Computed values

[r2SCAN+rVV10] Cr3RhTe8 (R-3m, rhombohedral): mean atoms-in-molecules (AIM) basin volume for Cr = 11.8 Å^3, mean atoms-in-molecules (AIM) basin volume for Rh = 17.3 Å^3, mean atoms-in-molecules (AIM) basin volume for Te = 32.8 Å^3
[r²SCAN] Ba3Mg3Al8 (Immm, orthorhombic): K_0 = 44 GPa
[r²SCAN] Ba2Au3Ga4Al (P-4m2, tetragonal): gallium 4p occupation number per atom = 2.5, band center ε_4p − E_F of occupied Ga states = -2.77 eV, aluminum 3p occupation number per atom = 2.2, band center ε_3p − E_F of occupied Al states = -3.33 eV
[r²SCAN] Mg3CuAg4 (I4/mmm, tetragonal): lightness in the CIE L*a*b* color space = 85, a* value = 15, CIE 1976 b* coordinate = -2, chroma C* = 15